DFT results

gas-phase reaction Si(NEt2)4 + HF → SiF(NEt2)3 + HNEt2 by ωB97M-V//PBE0-D3(BJ) (remark: not checked against measurements; the barrier from the reactants' complex may be much higher) -> one-step activation enthalpy at 298 K relative to the separated reactants 41.8 kJ/mol, activation Gibbs energy ΔG‡ at 298 K and 1 bar for a single step, with separated reactants as the zero of energy 86 kJ/mol, activation Gibbs energy ΔG‡ at 500 K and 1 bar for a single step, with separated reactants as the zero of energy 117 kJ/mol, activation Gibbs energy ΔG‡ at 700 K and 1 bar for a single step, with separated reactants as the zero of energy 149 kJ/mol